Calculated properties

Cu (copper) (space group Fm-3m, cubic), Rh_Cu-H_i pair, 108-site supercell, 1.67 Å apart, sharing 3 host neighbours, H beside 3 Cu; DFT (r2SCAN); minimum H-Cu distance 1.66 Å